Computed values

formula & system & functional & remark & result \\
\hline
free-standing HfO2 slab (parent phase: polar orthorhombic Pca21, orientation: (010), cation layers: 6) & polar axis c, 2×1 cell, bare, doped with 1 La for Hf and 1 interstitial H per 53 Å² cell, dopants in the middle layers & LDA on r2SCAN+rVV10 geometries & not checked against measurements & energy to dissolve hexagonal La2O3 along with H2O in the host and precipitate monoclinic HfO2 -0.672 eV per La \\
unsupported (-111) nanosheet comprising 6 cationic layers of m-ZrO2 (P21/c) & with 2 H2O taken up on each face, doped with 2 La for Zr and 1 O vacancy per 44 Å² cell, dopants in the second cation layer & LDA on r2SCAN+rVV10 geometries & not checked against measurements & solution energy (hexagonal La2O3 consumed, monoclinic ZrO2 formed) 0.462 eV per La \\